First-principles data

[HSE06+rVV10 on r2SCAN+rVV10 geometries] one silver atom on a free-standing, defect-free graphene sheet (remark: the same calculation in r2SCAN+rVV10 missed its lab check): Eb at the lowest-energy site, relative to the free atom (positive = bound) = 0.18 eV, ΔETS for atom permeation, referenced to the gas-phase atom = 11.89 eV
[DFT (LDA)] perovskite SrTiO3 with 1 Ga for Ti and 1 Nb for Ti in 8 formula units, lowest arrangement found, stress-free, space group P1, pseudocubic axes a ≤ b ≤ c (remark: not checked against measurements; the cell is polar, so this may be a frozen ferroelectric's response; omits the quantum motion that keeps real SrTiO3 non-polar; includes local shifts around the defects): ionic polarization P_ion (nominal charges) = 4.0 μC cm⁻²
[RPBE] Si substituting for Co at the coincidence interface of B20 CoSi(001) with bcc Ta(110), 1.15 nm² per antisite atom, 6:15 coincidence of surface unit cells, 1° in-plane rotation, strain in Ta of 2.7% and -3.2% (remark: the same calculation in r2SCAN missed its lab check; an idealized interface, with no sites tried inside the Ta; the interface was relaxed in a higher electronic state; the host has moments that may be an artifact; the conductor would break within itself first): Rice-Wang change in the work of separation per antisite atom, antisite on the Ta fracture surface (negative if embrittling) = -0.17 eV
[scalar-relativistic ωB97M-V] single gas-phase pair of neutral Al and Pd atoms, energies in the center-of-mass system, collision at zero impact parameter, lowest state found (remark: not checked against measurements): apsis of the collision at 1 eV = 1.693 Å, apsis of the collision at 3 eV = 1.610 Å, apsis of the collision at 10 eV = 1.443 Å, apsis of the collision at 30 eV = 1.239 Å, apsis of the collision at 100 eV = 0.995 Å, apsis of the collision at 300 eV = 0.757 Å
[HSE06 ΔSCF on r2SCAN+rVV10 geometries] amorphous SiO2 with 4.1 OH per nm², C atom (in C8H11O2Si; bonded to 3 H and O; one of 2 alike) of the adsorbed product of the step O-H* + SiPh(OMe)3 → O-SiPh(OMe)2* + MeOH, coverage 0.69 per nm² (remark: not checked against measurements; one small patch, and a learned potential made the glass; the surface is metastable, as it has a lower form; the product may have lower forms): core-level C 1s binding-energy shift (relative to C bonded to 3 H and O in gaseous SiPh(OMe)3) = 0.26 eV
[CCSD(T)//PBE0-D3(BJ)] the gas-phase reaction VCl3(SMe) → VCl3 + SMe (remark: not checked against measurements; the program warned about an electronic state): bond strength as the dissociation enthalpy at T = 298 K = 248.2 kJ/mol
[r2SCAN (VASP)] AlN (F-43m), N vacancy at the intrinsic stacking fault on (111), charge +1, relative to its site in the bulk on the polar fault's lower-energy side (remark: not checked against measurements; uncertain by about 0.02 eV from the potential step across the fault): segregation energy E_seg (negative if favourable) in locally hexagonal stacking, 0.3 Å from the fault centre on the anion-face side = 0.332 eV, E_site at d = 2.2 Å from the fault center (cation-face side, hexagonal layer) = 0.115 eV, E_site (cubic stacking, 2.8 Å from the fault midplane toward the anion face) = 0.481 eV, relative energy of the site with local cubic stacking 4.7 Å from the fault midplane on the cation-face side = 0.007 eV, relative energy of the site with local cubic stacking 12.3 Å from the fault midplane on the cation-face side = 0.001 eV
[ωB97M-V/SMD//B3LYP-D4] third transition state in the aqueous cleavage of the Si-O bond of SiF3-OSO2OH (a cluster model of SiO2 in sulfuric acid) by F⁻, 3 further explicit waters, etchant at 1 mol/L, associative path; at this point: 2 H transfers: Wiberg bond order between the central Si and the leaving O = 0.43, IAO atomic charge at the Si centre = 1.98 e, IAO partial charge of the leaving oxygen atom = -0.94 e
[HSE06 + Boltzmann transport with a constant relaxation time] bcc magnesium, r²SCAN geometry (remark: the same calculation in r2SCAN missed its lab check on Hall coefficients for a constant mean free path; the lattice has imaginary phonons at 295 K in one or more functionals): weak-field ordinary Hall coefficient at 295 K = -0.451 ×10⁻¹⁰ m³/C
[LAK ΔSCF on r2SCAN geometries] amorphous In-Zn-O with In:Zn = 1:3, random atom, defect-free (remark: not checked against measurements; a learned potential made the glass): O 1s BE shift vs. the defect-free film's O mean (average of 32 sites) = 0.02 eV, O 1s chemical shift with respect to the average O 1s binding energy in the defect-free film, lowest of 32 sites = -0.66 eV, highest of 32 site-resolved oxygen 1s binding-energy shifts, with the oxygen mean in the defect-free film taken as zero = 0.62 eV, O 1s ΔBE spread (1σ over 32 sites) = 0.30 eV, O 1s core-level binding energy shift relative to the O average in the defect-free film, averaged over the 6 sites bonded to 2 In and 2 Zn = 0.05 eV, O 1s core-level binding energy shift relative to the O average in the defect-free film, averaged over the 3 sites bonded to 3 In and 1 Zn = 0.09 eV
[PBEsol on r2SCAN+rVV10 geometries] anatase TiO2 with 1 Al for Ti and 1 Cl for O in 8 formula units, lowest arrangement found, stress-free, space group P1, the ideal anatase cell's axes a ≤ b (remark: this method missed its lab check): clamped-ion permittivity ε∞,a = 6.34, ε∞ along b = 5.94, ε^∞_cc = 5.89
[optB88-vdW//r2SCAN+rVV10] clean Cu(111), reaction Hf(NMe2)4 → Hf(NMe2)3* + NMe2* (Hf(NMe2)4 = tetrakis(dimethylamido)hafnium) at a full inhibitor layer of diethyl sulfide (bound by Et2S → C4H9S* + ½ H2; 2.7 per nm²), 1.48 nm² of surface per supercell (remark: not checked against measurements; from a constrained structure, not a true saddle; the inhibitors move aside, over an unknown barrier): saddle-point energy relative to the isolated reactants = 0.44 eV, energy barrier with respect to the adsorbed state = 1.37 eV
[RPBE//rev-vdW-DF2] CHNC(ads) → CH(ads) + CN(ads) on Mo(111) (remark: not checked against measurements): energy of reaction with all species adsorbed separately = -0.73 eV
[RPBE//rev-vdW-DF2] reaction Mo(s) + MoCl4(g) → 2 MoCl2(s) (remark: this method missed its lab check, putting depositions too far uphill): electronic energy of reaction = -1.09 eV, Gibbs free energy change at 200 °C for gaseous reactants and products each at 1 bar = 0.12 eV, Gibbs free energy change at 300 °C for gaseous reactants and products each at 1 bar = 0.36 eV, Gibbs free energy change at 400 °C for gaseous reactants and products each at 1 bar = 0.59 eV
[ωB97M-V//ωB97X-D3(BJ)] RuCl + Br⁺ + 2e⁻ channel in the electron ionization of gas-phase RuClBr (remark: not checked against measurements; includes a large, rough spin-orbit shift): thermochemical threshold Eth(0 K) = 14.88 eV
[DFT (LDA)] perovskite CaTiO3:Zr (2 Zr_Ti per 8 f.u.), P21, one SQS, σij = 0, pseudocubic frame with a ≤ b ≤ c (remark: the same calculation in PBEsol on the r2SCAN+rVV10 structure missed its lab check; functionals give different space groups): clamped-ion permittivity ε∞,a = 5.81, ε∞ along b = 5.65, ε^∞_cc = 5.76
[HSE06 on r2SCAN geometries] amorphous In-Zn-O with In:Zn = 1:1, Zn atom (bonded to 4 O at 1.91 to 2.03 Å) (the 3rd highest in coupling of 3 such), no defects, quench #1 (remark: such values missed their lab check; a learned potential made the glass): C_Q(⁶⁷Zn) = -18.9 MHz
[HSE06-D3(BJ)//r2SCAN+rVV10] Si(111), with one H on each top Si atom, etch step (*Si)SiH2F + HF(g) → *SiH + SiH2F2(g) (HF breaking the last Si-Si back bond), 1.15 nm² cell (remark: not checked against measurements): adsorption energy before reaction (negative if bound) = -0.28 eV, reaction energy at infinite separation of both reactants and products = -1.04 eV, reaction energy before product desorption, relative to the separated reactants = -1.18 eV, product desorption energy = 0.15 eV
[DFT (LDA)] polar orthorhombic (Pca21) HfO2 with La on 12.5% of the cation sites and compensating vacancies on 3.12% of the O sites, stress-free, one quasi-random Hf28La4O62 cell (remark: not checked against measurements; the polar phase is strongly distorted): average ion-clamped dielectric constant ε∞ = 5.09
[LAK on r2SCAN geometries] amorphous Ga-Zn-O with Ga:Zn = 1:5, Zn atom (neighbours O at 1.89, 1.96, 2.06 and 2.15 Å; nearest metal Zn at 2.69 Å; 4.09 Å from the defect) at interstitial H (charge 0; as H on metal; nearest metals Zn at 1.6 Å, Zn at 1.7 Å, Zn at 2.6 Å, Zn at 2.7 Å and Ga at 3.3 Å) (remark: a learned potential made the glass; the structure isn't a minimum in HSE06; the isotropic part lacks core polarization; this form is never the stable one in HSE06): a_iso(⁶⁷Zn) = -10.8 MHz, ⁶⁷Zn hyperfine tensor eigenvalue closest to zero = -8.3 MHz, ⁶⁷Zn HFC tensor principal value of intermediate magnitude = -9.4 MHz, largest-magnitude principal component of the zinc-67 hyperfine interaction = -14.6 MHz
[DFT-PBEsol] V3Si (Pm-3n), antisite disorder, long-range order parameter 0.75, where 1 is ordered and 0 random: rms displacement u_rms of atoms from their lattice sites = 0.05 Å, largest principal strain against the perfect crystal at equal volume (in any cell, uncertain by up to 2 points) = 0.2 %
[DFT-HSE06] beta-silicon nitride (P63/m), tantalum in an interstitial position, charge +2, spin 3/2, about S6 symmetry, nucleus: Si with 4 N at 1.72 to 1.74 Å, 4.55 Å from the atom with the most spin, mean of 6 alike (remark: the isotropic part lacks core polarization): isotropic hyperfine interaction with the ²⁹Si nucleus = -0.40 MHz, anisotropic HF interaction constant b for ²⁹Si (defined by A∥ = a + 2b) = 0.12 MHz
[r2SCAN+rVV10//rev-vdW-DF2] the reaction TaH3* → TaH2* + H* on Si-terminated TaSi2(10-12) (remark: the same calculation in rev-vdW-DF2 missed its lab check; the surface itself rearranges): activation energy from the adsorbed reactant = 0.35 eV
[DFT-r2SCAN] IrAl (Pm-3m), off-center H on the Ir site: relaxation volume V_rel calculated with a supercell of 216 lattice sites = -3.3 Å³, shortest defect–Ir distance = 1.64 Å, Δr(H), displacement of the defect atom from the site centre = 1.36 Å, Q_Bader(H), defect atom = -0.43 e